DFT-r2SCAN gives NaCa2AcO4 [I4/mmm, tetragonal] a conduction-band density-of-states effective mass of 1.2 m_0, an effective density of states at the conduction band edge at 300 K of 3.1e+19 per cm³, an energy separation between the two lowest conduction bands of 0.00 eV, a hole mass of 0.77 m_0, a valence band DOS mass of 7.5 m_0 and a 300 K effective density of valence-band states N_V of 5.2e+20 per cm³.
DFT-r2SCAN gives LaY3Sc4O12 [Pm, monoclinic] a conduction-band density-of-states effective mass of 3.2 m_0, an effective density of states at the conduction band edge at 300 K of 1.5e+20 per cm³, an energy separation between the two lowest conduction bands of 0.16 eV, a hole mass of 2.1 m_0, a valence band DOS mass of 2.4 m_0 and a 300 K effective density of valence-band states N_V of 9.5e+19 per cm³.